Within r2SCAN on r2SCAN+rVV10 geometries, a Si atom (in Cl2Si; bonded to 2 Cl, and to 2 O of the surface) of the adsorbed product of the step O-H* + O-SiCl3* → (O)2SiCl2* + HCl (earlier: SiCl4 binds at O-H and loses Cl as HCl) on non-crystalline SiO<sub>2</sub> carrying 4.1 OH per nm² of surface (adsorption density 0.69 nm⁻²) (remark: one small patch, and a learned potential made the glass; the surface is metastable, as it has a lower form; the product may have lower forms) is found to have a Bader effective charge of silicon in the ground state of 3.08 e, a q<sub>Bader</sub>(Si) with the core hole (hole charge included) of 2.94 e and a Bader electrons gained by the adsorbate upon core-hole creation (overestimates the charge transfer) of 0.40.